formula	space group	functional	net spin moment [Bohr magnetons per atom]
In₅Ni₉	P6̄m2	r2SCAN	0.00
BPt₃Zr₅	P6₃/mcm	r2SCAN	0.00
Fe3CrO6	Cm	r2SCAN+U	0.30
AgF₆Li₂	P4₂/mnm	r2SCAN	0.00
CLa₂O₅	Ama2	r2SCAN	0.00
MoO2F2	Fmm2	r2SCAN+D4	0.00
MgNa₂Tl₆	P6₃/mcm	r2SCAN	0.00
ClP₆Tl	Pc	LDA	0.00
K₂O₃Sn	Cmc2₁	r2SCAN+rVV10	0.00
ordered MgSe₀.₅S₀.₅	R3̄m	HSEsol	0.00
CoLiS₂Tl	Imma	r2SCAN	0.00
PdPt2Cu	P4/mmm	r2SCAN	0.00
BeCl2	P-43n	r2SCAN0	0.00
AgTaO3	R-3c	r2SCAN	0.00
CuSSe	P2₁3	PBE	0.00
Cs₂MoO₆Th	Fm3̄m	r2SCAN	0.00